Formula  Symmetry  System  experiment  Theory  Remark  Result
CSTe3  Cm  -  -  rev-vdW-DF2  -  electronic DOS in a window of about ±0.2 eV centered on the Fermi energy 0.257 states/eV per atom
Cd2Te3Zn  I-4m2  uniaxial strain ε = -3% along [001]  -  bond-order (force field)  without LO-TO splitting  highest-frequency Γ mode without LO–TO splitting 236 cm^-1
B1 lead sulfide  -  -  smallest direct gap = 0.41 eV (rocksalt, 300 K, direct)  GW (G0W0@PBE)  -  theoretical direct band gap 0.774 eV
Pt3CoSi4  P21/m  +1% biaxial strain in the (010) plane  -  PET-OMAD-S (machine-learned potential)  -  E(ε) − E(0) 1.663 meV atom⁻¹; average in-plane normal stress (+ tensile, − compressive) 1.943 GPa